In2PbI6 in R3 by DD-r2SCANH+SOC -> theoretical VBM–CBM gap 2.2 eV
alpha-SnWO$_{4}$, (100) in-plane biaxial strain of +1.5% by DFT-PBEsol (remark: doubtful: two programs disagree under PBEsol) -> theoretical VBM–CBM gap 1.2 eV; vs experiment: unstrained SnWO4 (α, Pnna): band gap 1.7 eV (approximate)